Computed values

| Crystal | Space group | System | Functional | Remark | Result |
|---|---|---|---|---|---|
| a-Si3N4 with 4.3 NH2/nm² and 4.3 NH/nm² | - | reaction N-H* + benzaldehyde → N-(benzaldehyde·H)*, supercell area 1.16 nm², p_gas = 10 Pa | transition-state theory on rev-vdW-DF2//r2SCAN+rVV10 | this method missed its lab check on sticking probabilities; its edge-sharing tetrahedra may be unusually reactive; one patch of a glass that a learned potential made; the product can fall back, so it assumes a further step that takes 1 s; the slab has a lower form | log10 of the site-normalised net rate (s⁻¹) at 150 °C, parallel reactions not considered -6.6; log10 of the site-normalised net rate (s⁻¹) at 250 °C, parallel reactions not considered -7.8; log10 of the site-normalised net rate (s⁻¹) at 350 °C, parallel reactions not considered -8.9; log10 of the site-normalised net rate (s⁻¹) at 450 °C, parallel reactions not considered -9.8 |
| hafnium zirconate (HfZrO4) | P21 | aluminum-on-hafnium substitution (AlHf), alloy with ordered site occupancies | r2SCAN with HSE06 band edges | such peaks were too low in GaN; this method missed its lab check on levels | vertical emission energy for radiative electron capture by the 0 state 3.29 eV |
| reaction Mo(N(CH3)2)(NH)* → Mo(HN(CH3)2)N* on Mo/N-terminated β-Mo2N(001) | - | - | rev-vdW-DF2 | this method puts whole depositions too far uphill; the program warned about an electronic state | reaction energy with each species adsorbed separately 0.71 eV |
| niobium disilicide (NbSi2) | P6222 | - | r²SCAN | not checked against measurements | unbound Schottky defect formation energy per f.u. 7.23 eV; formation energy of a well-separated antisite pair 6.88 eV; Nb Frenkel pair formation energy for well-separated defects 8.28 eV; Si Frenkel pair formation energy for well-separated defects 5.57 eV |
| neutral Mn atom interacting with a neutral Y atom in vacuum | - | lowest-energy state found, separate α and β spatial orbitals | scalar-relativistic r2SCAN | - | expectation value of the S² operator with the atoms 1.2 Å apart 0.00; expectation value of the S² operator with the atoms 1.3 Å apart 0.00; expectation value of the S² operator with the atoms 1.4 Å apart 0.00; expectation value of the S² operator with the atoms 1.5 Å apart 2.01; expectation value of the S² operator with the atoms 1.6 Å apart 2.03; expectation value of the S² operator with the atoms 1.8 Å apart 2.60 |
| [NiF(H2O)5]⁺ dissolved in water | - | geometry: octahedral, multiplicity: 3 | ωB97M-V/SMD//B3LYP-D4 with no outer waters | - | HOMO energy -10.539 eV; LUMO eigenvalue (state may have diffuse character) 0.488 eV; continuum solvation energy -361.5 kJ/mol; dipole moment relative to the centre of mass 8.27 D |
| Si(100) 2×1 with both atoms of every dimer bearing one Cl | - | etch step (*Ge)2(*GeCl)SiCl + Cl(g) → (*Ge)2SiCl2 + *GeCl• (Cl• breaking the Si-Ge dimer bond, from the Si side; Ge in place of three of the site's Si neighbours), surface unit cell of 1.18 nm² | r2SCAN+rVV10 | this method missed its lab check on barriers; a structure isn't fully relaxed; its electronic state is in doubt; other bonds change too; semilocal DFT tends to lower or remove radicals' barriers; the etchant has already bound at the start; the saddle may be that of another motion | activation barrier from an intermediate 0.36 eV |
| a-InGaZnO4 obtained at a quenching rate of 3 K ps⁻¹ | - | Zn atom (bonded to 4 O; 3.57 Å from the defect) at an O vacancy (charge 0; the missing O was bonded to 2 In and 1 Zn; nearest metals Zn at 1.6 Å, In at 1.9 Å, In at 1.9 Å, Ga at 3.3 Å and Zn at 3.6 Å) | r²SCAN | not checked against measurements; a learned potential made the glass; with the core hole its sign may differ | initial-state contribution to the Zn 1s binding energy shift from the average over Zn atoms in the defect-free film 0.54 eV; initial-state Zn 1s core-level shift (CLS) from the same atom's binding energy in the pristine structure -0.01 eV |
| shorted PbZr0.5Ti0.5O3 FeCAP (P4mm phase, (001) orientation) with SrO-terminated SrNbO3(001) on both sides | - | 17 cation planes thick, ending in (Zr,Ti)O2, ordered alloy, cubic perovskite SrNbO3 strained to fit the film, abrupt single-domain model | LDA on r2SCAN+rVV10 geometries | the same calculation in r2SCAN+rVV10 missed its lab check; sensitive to the k-mesh; carriers spilled into the film in r2SCAN+rVV10, so barriers and fields reflect a pinned band edge, not the interface; includes any change in the interface's bonding | switching-induced shift of the electron injection barrier (P away from minus toward the electrode) 0.77 eV |
| breaking of the Ge-Si bond in a cluster model of SiGe, Ge(SiH3)(OH)2-SiH3, on reaction with F⁻ in the aqueous phase | - | with 4 extra explicit water molecules and 1 M etchant, via an associative route | ωB97M-V/SMD//B3LYP-D4 | this method missed its lab check; ωB97M-V's barriers for Ge and SiGe are far above those from measured etch rates | gas-phase ΔE_el part of the activation Gibbs energy at 25 °C -4.7 kJ/mol; contribution of implicit solvation to the free energy of activation at 25 °C 88.4 kJ/mol; zero-point vibrational energy (ZPVE) contribution to the Gibbs energy of activation at 25 °C -8.9 kJ/mol; thermal enthalpy term ΔH‡_therm of the Gibbs energy of activation at 25 °C -2.9 kJ/mol; activation entropy term −TΔS‡ at 25 °C 60.8 kJ/mol |
| cubic diamond (carbon) | - | gold on a lattice site (AuC), charge state 0, 3 unpaired spins | HSE06 (partly with r2SCAN force constants) + T-matrix and Boltzmann transport | the same calculation in r2SCAN missed its lab check; leaves out scattering by the defect's spin or reorientation; from a small supercell, whose images affect the defect strongly | κ_ph (T = 300 K, n_def = 1 × 10¹⁷ cm⁻³) 2580 W/m-K; lattice thermal conductivity at 300 K for a defect concentration of 1 × 10¹⁸ cm⁻³ 2400 W/m-K; lattice thermal conductivity κ_l (300 K, 1e19 defects/cm³) 1610 W/m-K; κ_L at 300 K with 1 × 10²⁰ defects/cm³ 493 W/m-K |
| hafnium metal (Hf) | P63/mmc | ruthenium hopping between interstitial positions | r²SCAN | - | Ru magnetic moment at the saddle point 0.0 μB; V_rel (saddle point) 19.5 Å^3; shortest Ru–Hf separation in the transition-state geometry 2.34 angstrom |
| the aqueous conversion of [Zr(H2O)8]⁴⁺ (square antiprismatic, singlet) to [Zr(H2O)9]⁴⁺ (tricapped trigonal prismatic, singlet) | - | balanced by liquid water | ωB97M-V/SMD//B3LYP-D4 with no outer waters | not checked against measurements | change in standard Gibbs free energy at 25 °C 27.7 kJ/mol |
| the aqueous cleavage of the Zn-O bond of Zn(OH)(H2O)2-OIn(OH)2(H2O) (a cluster model of an oxide of In, Ga, Zn or Sn, such as IGZO or ITO) by HF | - | 3 further explicit waters, etchant at 1 mol/L, a path on which the metal first binds the new group | LC-ωPBE-D3(BJ)/SMD//B3LYP-D4 | this method missed its lab check; includes the metal's uptake of water; the metal may hold too few waters; forms with a further bridge, which can be much lower, were left out | reactant-complex free energy at 25 °C, referenced to the free reactants -22.0 kJ/mol; ΔG_TS1 relative to the sum of the isolated reactants (Zn–F bond making, T = 25 °C) -9.8 kJ/mol; G_rel of the intermediate after coordination of a new non-water ligand to the metal and before bond cleavage (25 °C, reference: separated reactants) -35.2 kJ/mol; Gibbs free energy of TS2 (Zn–O bond cleavage) relative to the separated reactants at 25 °C -1.9 kJ/mol; ΔG(separated reactants → product complex) at 25 °C -16.1 kJ/mol |
| slab of GaN(10-10) with one OH adsorbed at each top-layer Ga site and one H at each top-layer N site | - | etch step *Ga + *NH + HCl(g) + H2O(g) → *Ga-Cl + *NH-H + H2O(g) (HCl splitting its H-Cl bond over Ga and NH, with H2O as the proton's relay), 0.99 nm² supercell | r2SCAN+rVV10 | - | slab HOMO energy vs. vacuum before the reaction step -6.52 eV; slab LUMO energy vs. vacuum before the reaction step -3.64 eV; change in outward dipole moment per cell from the initial surface to the transition state -0.21 e Å |
| M-phase (P21/c) HfO2 (111) film with 6 layers of metal ions and vacuum on both sides | - | zero adsorbate coverage | r2SCAN+rVV10 | not checked against measurements | cation-plane spacing d(1–2), numbered from the outermost plane, mean of top and bottom 2.803 angstrom; cation-plane spacing d(2–3), numbered from the outermost plane, mean of top and bottom 2.814 angstrom; cation-plane spacing d(3–4), numbered from the outermost plane, mean of top and bottom 2.814 angstrom |
| α-quartz silicon dioxide | - | carbon–gallium defect pair (CO–GaSi), charge state -1, total spin 1, approximate point group C1 | DD-PBE0 on HSE06 geometries | such values missed their lab check; not corrected for spin contamination | spin-spin contribution to the zero-field splitting D 23590 MHz; magnitude of the transverse zero-field splitting from dipolar spin-spin coupling alone 327 MHz |
| amorphous Ga2O3 | - | Ga atom (bonded to 4 O at 1.79 to 1.91 Å), defect-free, quenched sample 1 | r2SCAN with semicore states | such values missed their lab check; a learned potential made the glass | ⁷¹Ga quadrupole coupling C_Q (eQV_zz/h) 22.8 MHz |
| butanal adsorbed on W(110), with half a layer of O in threefold hollows (2×1) | - | non-dissociative adsorption, θ = 0.88 nm⁻² | r2SCAN+rVV10 | - | distortion energy of the surface on adsorption 0.29 eV; E_def(adsorbate) 2.71 eV; adsorbate-surface interaction energy relative to the deformed fragments -4.87 eV; nonlocal vdW term of the adsorption energy -0.51 eV |
| amorphous In-Ga-Zn oxide (In:Ga:Zn = 1:3:2) | - | O atom (neighbours Ga at 1.91 Å (which has 5 O), Zn at 1.94 Å (4 O), Zn at 2.07 Å (4 O), Zn at 2.22 Å (4 O); 3.93 Å from the defect) at an O vacancy (charge 0; the missing O was bonded to 3 In and 1 Ga; nearest metals Ga at 1.7 Å, In at 2.2 Å, In at 2.5 Å, In at 2.6 Å and Zn at 3.1 Å) | r2SCAN with a full core hole | such values missed their lab check; a learned potential made the glass | ΔE_onset (O K-edge XAS, relative to the same atom without the defect) 0.15 eV; O K-edge XAS centroid shift vs. the same atom in the defect-free structure -0.17 eV |
| aluminium nitride (AlN) | P63mc | nitrogen recoil atom, wurtzite phase, 15.7 eV PKA bonded to 4 Al, 192 atoms, T = 0 K, launched ~3° off [10-10] and 59° off the vector to a bonded neighbor, aimed to miss the Al atom 3.6 Å ahead by 0.5 Å, one MD run | HSE06 on r2SCAN geometries | not checked against measurements | trajectory maximum of E_pot − E_pot(perfect crystal) 13.43 eV |
| 4H-carborundum | - | sodium interstitial (Na_i), 4H polytype, +1 charge state, defect concentration 1×10²⁰ cm⁻³, free-carrier scattering neglected | r2SCAN + T-matrix and Boltzmann transport | this method missed its lab check on dopants that give free carriers; the defect's scattering is probably a little low | phonon thermal conductivity normal to the c-axis at 300 K 308 W/m-K; κ_L ∥ c at 300 K 264 W/m-K |
| Al(111) + 29.0 F/nm² (adsorbed on the bare surface) | - | reaction F(g) → F(surface), surface unit cell of 0.83 nm² | RPBE//r2SCAN+rVV10 | r2SCAN+rVV10 missed its lab check; a rebuilt layer, which a real surface needn't reach | coverage-averaged reaction energy, 0 → this coverage -5.32 eV |
| bare Ru(0001) | - | ordered monolayer of the alkyne C14H26 (R-C≡CH → RCC* + ½ H2, R = dodecyl), 3.97 molecules per nm², 1 per cell | optB88-vdW on rev-vdW-DF2 geometries | this kind of calculation missed its lab check; such changes were mostly too negative; noisy by about 0.05 eV | ΔWF upon coating -1.24 eV |
| O vacancy near the amorphous SiO2/amorphous InGaZnO4 interface | - | 6.3 Å into the amorphous InGaZnO4 from interface 2, total charge +2, reaction: H in the O vacancy + H on a nearby anion → the vacancy + H2 | r2SCAN + harmonic transition-state theory | one path at one site in one model; the reactants have a lower arrangement; only H's modes are counted, with one too many at the saddle; no tunnelling; not checked against measurements | factor by which the forward reaction is faster with hydrogen than with deuterium at 125 °C 1.6; factor by which the forward reaction is faster with hydrogen than with deuterium at 400 °C 1.3 |
| wurtzite ZnO | P63mc | F on O's site next to a vacancy of Zn, charge +1, spin 1, about Cs symmetry, nucleus: Zn with 4 O at 1.94 to 2.00 Å, 2.0 Å from the atom with the most spin, mean of 2 alike | HSE | - | ⁶⁷Zn quadrupolar coupling constant C_Q 16.7 MHz; quadrupolar asymmetry parameter η_Q 0.32; net spin within the atom's Voronoi cell 0.005 electrons; atomic s spin population ρ_s (PAW sphere) -0.005 electrons; PAW-sphere p spin population of the atom -0.006 electrons; N_d↑ − N_d↓ in the atom's PAW sphere 0.016 electrons |
| cobalt disilicide (CoSi2) | Fm-3m | self-supporting film (orientation (100), thickness 1.24 nm), ordered array of 7.1 nitrogen adatoms per nm² on the upper face of 9 atomic layers ending in silicon on both sides | r²SCAN | not checked against measurements | E_ads per N atom (vs. ½ N2, negative = exothermic, ZPE excluded) -1.01 eV |
| scission of surface-bound Co(PF2)(PF3) into surface-bound Co(PF2) and PF3 on the Al/Co termination of CoAl(110) | - | - | r2SCAN+rVV10//rev-vdW-DF2 | this method puts whole depositions too far uphill; the energy of spin polarization is rev-vdW-DF2's; the slab's lower magnetic state isn't used | reaction energy with each species adsorbed separately -0.21 eV |
| gas-phase dissociation GaMe2Cl⁻ → GaMe2 + Cl⁻ | - | - | ωB97M-V//ωB97X-D3(BJ) | not checked against measurements | E_diss at 0 K 1.53 eV |
| sinoite (disilicon dinitride oxide) | - | chlorine-on-oxygen substitution (ClO) | HSE | this charge state isn't settled | d_NN(Cl–Si) at q = -2 2.41 angstrom; Cl off-site displacement, q = -2 1.87 angstrom |
| an O vacancy in amorphous Ga-Zn oxide (Ga:Zn = 1:5) | - | 150-atom sample no. 4 | DD-PBE0 + transition-state theory with r2SCAN prefactors | a learned potential made the glass; not checked against measurements | log10 D_eff [cm²/s] (T = 100 °C, E_F = CBM, trapping at q = 0) -36.3; log10 D_eff [cm²/s] (T = 200 °C, E_F = CBM, trapping at q = 0) -28.7; log10 D_eff [cm²/s] (T = 300 °C, E_F = CBM, trapping at q = 0) -23.7; log10 D_eff [cm²/s] (T = 400 °C, E_F = CBM, trapping at q = 0) -20.2 |
| reaction SiClBrI(g) + e⁻ → SiClI(g) + Br⁻(g) | - | - | CCSD(T)//ωB97X-D3(BJ) | not checked against measurements | E_th (thermochemical, 0 K) -1.12 eV |